MACE-MPA-0 (machine-learned potential) gives InSc2YC in P4/mmm, No. 123 a formation energy per atom of -0.63 eV per atom. PBEsol predicts that AlRuSr2O6 in Fm-3m, No. 225 (remark: not the ground state) has a formation energy per atom of -2.45 eV per atom. PBEsol+D3(BJ) predicts that Al2Ca2Te5 in P-3m1, No. 164 has a formation energy per atom of -0.87 eV per atom. r2SCAN gives AuYSTe in R-3m, No. 166 (remark: doubtful: it includes the strain energy of another functional's geometry) a formation energy per atom of -1.28 eV per atom. HSE06+D3(BJ) predicts that W3NbS2Se6 in P-6m2, No. 187 (remark: doubtful: it includes the strain energy of another functional's geometry) has a formation energy per atom of -0.75 eV per atom. r2SCAN predicts that Au3Al in I4/mmm has a formation energy per atom of -0.20 eV per atom. rev-vdW-DF2 gives Cu4Sn2Te5S in Cm (remark: doubtful: it includes the strain energy of another functional's geometry) a formation energy per atom of -0.07 eV per atom. r2SCAN+D3(BJ) gives Sn3In3Pd4 in Pm, No. 6 (remark: doubtful: it includes the strain energy of another functional's geometry) a formation energy per atom of -0.43 eV per atom. rev-vdW-DF2 predicts that As2TeSeBr2 in Pm, No. 6 has a formation energy per atom of -0.37 eV per atom. mBEEF gives Cu3Nb in Fm-3m, No. 225 a formation energy per atom of 0.08 eV per atom. SevenNet-0 (machine-learned potential) gives Mg2Cd3ZnO6 in P2/m a formation energy per atom of -1.56 eV per atom. r2SCAN gives SnNi2Zr in Fm-3m, No. 225 a formation energy per atom of -0.51 eV per atom.